Computed values

hybrid DFT (HSE06) run on BaMnF5 in C2/c, monoclinic finished: calculated Eg = 4.50 eV